* aqueous [CrCl2(H2O)3], square pyramidal, quintet: ωB97M-V/SMD//B3LYP-D4 with no outer waters Cr–Cl Wiberg bond index 0.42, minimum Cr–water Wiberg bond order 0.11, largest Cr–O(water) Wiberg bond index 0.26
* aqueous [CrO3Cl]⁻, tetrahedral, singlet: ωB97M-V/SMD//B3LYP-D4 with no outer waters Cr–Cl Wiberg bond index 0.63, Wiberg bond index (WBI) of the Cr–oxo bond 1.60
* [CrCl6]³⁻(aq), octahedral coordination, spin quartet: ωB97M-V/SMD//B3LYP-D4 with no outer waters Cr–Cl Wiberg bond index 0.45